## Mo₃Se₂Te₆Ti [P3m1], uniaxially strained by +2% along [11̄00], zero transverse strain
r2SCAN+rVV10 results
electronic density of states near the Fermi level (within about 0.4 eV): 0.233 states/eV per atom
strain energy per atom: 3.801 meV/atom
uniaxial stress (tension positive): 2.424 GPa